Si dangling bond with two Si and one O back bonds near the Si(001)/HfSiO4 interface, 0.7 Å into the Si from interface 1, the upper (001) face of Si against HfSiO4, total charge 0, reaction: Si• + HF → Si-F + H by HISS (remark: one path at one site in one model; not checked against measurements) → ΔE(∞), reactants and products each at infinite separation -0.21 eV
Si dangling-bond defect with mixed Si2O back-bonding near the Si(001)-SiO2 interface (model 3), 0.7 Å into the Si from interface 2, total charge 0, reaction: Si• + HF → Si-F + H by HISS (remark: one path at one site in one model; not checked against measurements) → ΔE(∞), reactants and products each at infinite separation 0.21 eV